EuNiAs (No. 194); r²SCAN+U; total-energy difference between valence configurations (trivalent minus divalent) 0.31 eV per ion; volume contraction on going from the divalent to the trivalent state 9.4 %
EuPdIn2 (No. 63); r²SCAN+U; total-energy difference between valence configurations (trivalent minus divalent) 0.85 eV per ion; volume contraction on going from the divalent to the trivalent state 6.1 %
EuPd2Au (No. 123); r²SCAN+U; total-energy difference between valence configurations (trivalent minus divalent) 0.07 eV per ion; volume contraction on going from the divalent to the trivalent state 2.8 %
rock-salt europium monoselenide; r²SCAN+U; total-energy difference between valence configurations (trivalent minus divalent) 1.67 eV per ion; volume contraction on going from the divalent to the trivalent state 15.0 %
Eu2CuAl4Ge2 (No. 139); r²SCAN+U; total-energy difference between valence configurations (trivalent minus divalent) 0.81 eV per ion; volume contraction on going from the divalent to the trivalent state 5.7 %
Eu2NF2 (No. 164); r²SCAN+U; total-energy difference between valence configurations (trivalent minus divalent) -0.01 eV per ion; volume contraction on going from the divalent to the trivalent state 12.4 %
EuRhSi (No. 129); r²SCAN+U; total-energy difference between valence configurations (trivalent minus divalent) 0.53 eV per ion; volume contraction on going from the divalent to the trivalent state 11.4 %
ordered SmMg2.5Cd0.5Ni (No. 12); r²SCAN+U; total-energy difference between valence configurations (trivalent minus divalent) -0.64 eV per ion; volume contraction on going from the divalent to the trivalent state 4.6 %
Yb3Ni2Si2 (No. 166); r²SCAN+U; total-energy difference between valence configurations (trivalent minus divalent) 0.10 eV per ion; volume contraction on going from the divalent to the trivalent state 10.8 %
Eu2O2Br (No. 164); r²SCAN+U; total-energy difference between valence configurations (trivalent minus divalent) -0.16 eV per ion; volume contraction on going from the divalent to the trivalent state 6.6 %
EuIrC2 (Amm2); r²SCAN+U; total-energy difference between valence configurations (trivalent minus divalent) 0.14 eV per ion; volume contraction on going from the divalent to the trivalent state 8.4 %
Eu2InN (R-3m); r²SCAN+U; total-energy difference between valence configurations (trivalent minus divalent) 0.24 eV per ion; volume contraction on going from the divalent to the trivalent state 11.1 %